formula & symmetry & method & ε(0) \\
\hline
orthorhombic GeO & Imm2, no. 44 & r2SCAN and r2SCAN+rVV10 & 7.1 \\
rhombohedral CaFeSn(PO4)3 & R3c, no. 161 & r2SCAN+U and HSE06 & 8.2 \\
orthorhombic BaSeS & Cmcm, no. 63 & r2SCAN and r2SCAN+rVV10 & 11.5 \\
α-CoV2O6 & C2/m, no. 12 & PBEsol+U & 17.0 \\
rhombohedral CrVF6 & R-3, no. 148 & r2SCAN+U and HSE06 & 5.7 \\
K2B12H12 & Fm-3 & DFT (r2SCAN) & 4.4 \\
tetragonal Cs3ZnH5 & I4/mcm, no. 140 & DFT (r2SCAN) & 8.4 \\
rhombohedral Mn2AlCr3Se8 & R-3m, no. 166 & r2SCAN and HSE06 & 11.0 \\